Computed values

We ran HSE06-D3(BJ) on r2SCAN+rVV10 geometries on one Cl2 molecule on free-standing monolayer h-BN with a six-atom hole (one ring) whose 6 rim atoms each carry one H (in its physisorption well) (remark: the molecule can also react with the sheet) and found that its calculated Γ–Γ electronic gap with 72 membrane atoms per supercell is 3.58 eV.